Calculated properties

## tantalum molybdenum oxide (TaMoO₄) (No. 109), (100) surface, d_slab = 10.3 Å
GGA-PBEsol results
remark: doubtful: the cell isn't fully relaxed
E_surf: 1.36 J/m²

## intermetallic BaCaGa (No. 129), (101) surface, d_slab = 12.9 Å
GGA-PBEsol results
E_surf: 0.54 J/m²

## intermetallic Mg₄GaSn₅ (No. 123), (110) surface, d_slab = 9.4 Å
DFT-LDA results
remark: doubtful: it includes the strain energy of another functional's geometry
E_surf: 0.52 J/m²

## intermetallic Ag₅Cu₂ (No. 166), (112̄0) surface, d_slab = 4.2 Å
AM05 results
remark: doubtful: it includes the strain energy of another functional's geometry
E_surf: 1.37 J/m²

## indium gallium aluminum phosphide (InGaAl₂P₄) (No. 121), (100) surface, d_slab = 5.6 Å
r2SCAN+rVV10 results
E_surf: 1.22 J/m²

## intermetallic Mg₂PdAu₆ (No. 12), (010) surface, d_slab = 5.9 Å
vdW-DF3-opt1 results
remark: doubtful: it includes the strain energy of another functional's geometry
E_surf: 1.38 J/m²

## francium magnesium fluoride (Fr₂MgF₄) (No. 139), (100) surface, d_slab = 10.5 Å
r²SCAN results
E_surf: 0.35 J/m²

## zirconium titanium bismuth antimonide (Zr₂Ti₂BiSb) (No. 107), (100) surface, d_slab = 6.0 Å
PET-MAD-S 1.6 (machine-learned potential) results
E_surf: 1.61 J/m²